First-principles data

Formula & Symmetry & System & Method & Remark & Result \\
\hline
ZrTiGe$_{4}$O$_{12}$ & C2 & neutral Ge vacancy (site 1 of 2), 36-atom host supercell & r²SCAN & - & net spin moment of the cell 2 μB; largest spin moment on one atom 0.545 μB \\
2H-VSe$_{2}$ & - & neutral H at an interstitial site, 24-atom host supercell & SCAN0 & - & net spin moment of the cell 7 μB; largest spin moment on one atom 1.417 μB \\
ordered Cd$_{0.5}$Zn$_{0.5}$I$_{2}$ & P$\bar{4}$m2 & Te on the I site (next to 2 Cd), 1/16 substitution & SCAN+rVV10 & - & net spin moment of the cell 1.002 μB; largest spin moment on one atom 0.445 μB \\
Rb2MgCdF6 & Fm-3m & neutral F interstitial, 30-atom cell & r²SCAN & - & net spin moment of the cell 1 μB; largest spin moment on one atom 0.477 μB \\
Ba3SrTa2O9 & P-3m1 & Rb substituting for Ba (12-fold site), 16.7% Rb & r2SCAN+rVV10 & - & net spin moment of the cell 0.997 μB; largest spin moment on one atom 0.099 μB \\
Nb2Co2GaBi & I-42d & neutral Nb-on-Ga antisite, 24-atom cell & r²SCAN & - & net spin moment of the cell 2 μB; largest spin moment on one atom 0.495 μB \\
Na$_{2}$HSI & P2$_{1}$/m & Cl on the S site, 1/8 substitution & r2SCAN+D3(BJ)-ATM & - & net spin moment of the cell 1 μB \\
full-Heusler Ba$_{2}$AuSb & - & neutral Au-on-Sb antisite defect, 32-atom host supercell & r²SCAN & doubtful & net spin moment of the cell 2 μB \\
In$_{6}$NP$_{5}$ & P3m1 & Si on the N site, 1/4 substitution & LDA & doubtful & net spin moment of the cell 0.902 μB \\
Sr2SnO4 & P42/ncm & Mo substituting for Sn, 1 in 4 & EV93 & - & net spin moment of the cell 2.006 μB \\
rock-salt PbPo & - & neutral Po-on-Pb antisite defect, 32-atom host supercell & HSE & doubtful & net spin moment of the cell 2 μB; largest spin moment on one atom 0.513 μB \\
WSTe & P$\bar{6}$m2 & neutral W vacancy (next to 6 S), 24-atom host supercell & r2SCAN+D3(BJ) & doubtful: the moment doesn't fit the electron count, so bands are partly filled on this k-mesh & net spin moment of the cell 1.385 μB; largest spin moment on one atom 0.117 μB \\
orthorhombic BiCrO$_{3}$ & - & Sb on the Bi site, 1/8 substitution & GGA-PBEsol & not the ground state & net spin moment of the cell 24 μB; largest spin moment on one atom 2.495 μB \\
KTeOF$_{3}$ & P2$_{1}$ & Bi on the Te site, 1/4 substitution & TASK & - & net spin moment of the cell 1 μB; largest spin moment on one atom 0.816 μB \\
BaSrPBr & R3m & neutral P vacancy, 28-atom host supercell & MS0 & doubtful & net spin moment of the cell 0.013 μB; largest spin moment on one atom 0.005 μB \\
Ti$_{6}$Al$_{2}$O & Fm$\bar{3}$m & neutral Al vacancy, 36-atom host supercell & SCAN+rVV10 & doubtful: the moment doesn't fit the electron count, so bands are partly filled on this k-mesh & net spin moment of the cell 3.889 μB; largest spin moment on one atom 0.238 μB \\
chalcopyrite CuInSe$_{2}$ & I$\bar{4}$2d & Ru on the In site, 1/8 substitution & HSE & - & net spin moment of the cell 1 μB; largest spin moment on one atom 0.934 μB \\
Ba$_{2}$Ta$_{2}$O$_{7}$ & Cmcm & K on the Ba site (12-fold site), 1/8 substitution & r2SCAN+D3(BJ) & - & net spin moment of the cell 0.930 μB; largest spin moment on one atom 0.059 μB \\
CeIrIn5 & P4/mmm & Ga substituting for In (12-fold site), 1 in 20 & r²SCAN & doubtful & net spin moment of the cell 4.047 μB \\
Na3Mn2SbO6 & C2/m & Zn substituting for Mn, 1 in 6 & GGA-PBEsol & - & net spin moment of the cell 5 μB; largest spin moment on one atom 4.245 μB \\
Zn$_{3}$Al$_{2}$Se$_{6}$ & R3 & In on the Zn site, 8.33% In doping & HSE & doubtful & net spin moment of the cell 1 μB \\
Ca$_{4}$Al$_{6}$O$_{13}$ & I$\bar{4}$3m & Ni on the Al site, 1/12 substitution & LDA & - & net spin moment of the cell 3 μB; largest spin moment on one atom 1.762 μB \\
delafossite ScCuO$_{2}$ & R$\bar{3}$m & Hf on the Cu site, 1/7 substitution & MS-PBEl & - & net spin moment of the cell 0.999 μB; largest spin moment on one atom 0.373 μB \\
Y$_{6}$NiSb$_{2}$ & P$\bar{6}$2m & neutral Y vacancy (11-fold site), 27-atom host supercell & GGA-PBEsol & doubtful & net spin moment of the cell 0.000 μB; spin polarisation near the Fermi level 0.29 % \\